Simulation summary

α-cristobalite SiO2(101) with 4.9 single silanols per nm², reaction Zr-O-H* + GaMe3 → Zr-O-GaMe2* + CH4 (next cycle's ligand exchange; following O-H* + ZrCl4 → O-ZrCl3* + HCl and then O-ZrCl3* + H2O → O-ZrCl2(OH)* + HCl and then O-ZrCl2(OH)* + H2O → O-ZrCl(OH)2* + HCl and then O-ZrCl(OH)2* + H2O → O-Zr(OH)3* + HCl; the grafted Zr is bonded to one O and one OH of the surface), 1.63 nm² cell by RPBE//r²SCAN+rVV10 (remark: not checked against measurements) => pre-reaction adsorption energy (negative = energetically favorable) 0.14 eV, ΔE from infinitely separated reactants to infinitely separated products -0.66 eV, reaction energy at the best site found, after byproduct desorption and relative to the separated reactants -1.09 eV, reaction energy ΔE from non-interacting reactants to adsorbed products, desorption not included -0.64 eV, energy required to desorb the gaseous product -0.02 eV